Calculated properties

When gaseous SiMe2(NMe2)2 (name: bis(dimethylamino)dimethylsilane) is calculated with binary-encounter-Bethe (BEB) theory on G0W0 levels//ωB97X-D3(BJ) (remark: this method missed its lab check), the maximum total electron-impact ionization cross section is 27.3 Å². We ran r2SCAN+rVV10//rev-vdW-DF2 on the reaction SiF2I* → SiF2* + I* on Si-terminated ZrSi2(021) (axes c < a < b) (remark: not checked against measurements) and found that its reaction energy with each species adsorbed separately is -0.97 eV. We ran ωB97M-V/SMD//B3LYP-D4 on aqueous HF etching of the Si–O bond of Si(OH)₃-OC(O)CH₃ (cluster model of deposited SiO₂) (extra explicit waters: 3, etchant: 1 M, mechanism: associative) (remark: this method missed its lab check; the change with temperature is unreliable) and found that its free energy of activation ΔG_act (80 °C, max. rise from reactants or any prior minimum) is 49.5 kJ mol⁻¹ and its log10 of the Eyring rate constant per bond (s⁻¹) at 80 °C and 1 M etchant is 5.6. When a defect pair of a F-on-O substitution and a missing Hf atom in tetragonal HfSiO₄ (#141) (charge 0, spin 1/2, about C1 symmetry, nucleus: Hf with 8 O at 2.11 to 2.27 Å, 4.59 Å from the atom with the most spin) is calculated with DD-PBE0 on HSE06 geometries (remark: this charge is never the stable one), the ∫(ρ↑ − ρ↓) dV over the atom's Voronoi cell is -0.001 electrons.